Simulation summary

1. Ti5PdZn4 [Pmmm]: DFT (r2SCAN) g(E_F) 0.57 per eV per atom
2. La2YCu2 [P4/mbm]: DFT (r2SCAN) g(E_F) 0.98 per eV per atom
3. Hf2MoFe3 [R-3m]: DFT (r2SCAN) g(E_F) 0.67 per eV per atom
4. Ti2PdPt9 [P4/mmm]: DFT (r2SCAN) g(E_F) 0.76 per eV per atom
5. BaSr3Ag4 [Im-3m]: DFT (r2SCAN) g(E_F) 0.78 per eV per atom
6. SrZn2Si2 [P4/nmm]: DFT (r2SCAN) g(E_F) 0.20 per eV per atom
7. Hf2TiAuN [P4/mmm]: DFT (r2SCAN) g(E_F) 0.40 per eV per atom
8. Rh3Al16 [Ccce]: DFT (r2SCAN) g(E_F) 0.20 per eV per atom
9. Zr2PdGa2 [P4/mbm]: DFT (r2SCAN) g(E_F) 0.42 per eV per atom
10. FeIr3 [P63/mmc]: DFT (r2SCAN) g(E_F) 0.78 per eV per atom
11. Sc5RhAu4 [P4/mmm]: DFT (r2SCAN) g(E_F) 0.60 per eV per atom
12. CaScCu4 [F-43m]: DFT (r2SCAN) g(E_F) 0.59 per eV per atom
13. NpGa4 [Imma]: DFT (r2SCAN) g(E_F) 0.28 per eV per atom
14. Sc2AuSi2 [P4/mbm]: DFT (r2SCAN) g(E_F) 0.47 per eV per atom
15. ZrIrPtIn [I-4m2]: DFT (r2SCAN) g(E_F) 0.11 per eV per atom
16. MgZn2Al2 [I4/mmm]: DFT (r2SCAN) g(E_F) 0.24 per eV per atom
17. Sc2Mg2Cu2AuZn [P-4m2]: DFT (r2SCAN) g(E_F) 0.54 per eV per atom
18. MgVB3 [Cmcm]: DFT (r2SCAN) g(E_F) 0.15 per eV per atom
19. Sr5IrAu [C2/c]: DFT (r2SCAN) g(E_F) 0.53 per eV per atom
20. Ti2TaMo2 [R-3m]: DFT (r2SCAN) g(E_F) 1.10 per eV per atom
21. PaTcO5 [C2/c]: DFT (r2SCAN) g(E_F) 0.29 per eV per atom
22. L12-ordered AgAu3: DFT (r2SCAN) g(E_F) 0.27 per eV per atom
23. Y5Ni2Al3 [Cmcm]: DFT (r2SCAN) g(E_F) 0.74 per eV per atom
24. V2WRu [P4/mmm]: DFT (r2SCAN) g(E_F) 0.42 per eV per atom
25. Zr10VBi5 [I422]: DFT (r2SCAN) g(E_F) 0.60 per eV per atom
26. Y2RhSn4 [Amm2]: DFT (r2SCAN) g(E_F) 0.47 per eV per atom
27. Pd14AlSn [P4/mmm]: DFT (r2SCAN) g(E_F) 0.87 per eV per atom
28. BaPt2Zn [R-3m]: DFT (r2SCAN) g(E_F) 0.49 per eV per atom
29. PtAgAu4 [Cmc21]: DFT (r2SCAN) g(E_F) 0.33 per eV per atom
30. YRuGa4 [Pmma]: DFT (r2SCAN) g(E_F) 0.30 per eV per atom
31. Ta2MoCo [Fm-3m]: DFT (r2SCAN) g(E_F) 0.57 per eV per atom
32. NbCo2B2 [P2_1/m]: DFT (r2SCAN) g(E_F) 0.44 per eV per atom